First-principles data

Formula & System & Theory & Remark & Longest Mo–Cl bond in the adsorbed species [Å] \\
\hline
Mo((CH3)3CN)2Cl2 adsorbed on Mo(110) precovered with 5.7 CH3 per nm² & lateral cell area: 1.75 nm² & rev-vdW-DF2 & a ligand has nearly left the adsorbed molecule & 2.96 \\